GdAu₂Si₂ (space group I4/mmm, tetragonal), (100) face, 4.2 Å slab by r²SCAN => E_surf 1.2 J/m^2